First-principles data

| Crystal | Space group | Case | Theory | Remark | Result |
|---|---|---|---|---|---|
| Ti7GaN2 | Fm-3m | O substitutional on N, 1 of 8 replaced | PBEsol | - | ΔE_sub -1.69 eV |
| (101) BaRhB surface | P4/nmm | 10.8 Å thick film | HSE06 | doubtful: it includes the strain energy of another functional's geometry | surface energy σ 0.89 J m-2 |
| Ca3Zn | Cmcm | neutral Ca vacancy (6-fold site), 24-atom cell, Ca-rich | PBEsol | - | E_f 1.37 eV |
| In4GaAs5 | I-4 | (100) surface, 19.0 Å film | PBEsol+D3 | doubtful: it includes the strain energy of another functional's geometry | surface energy σ 0.96 J m-2 |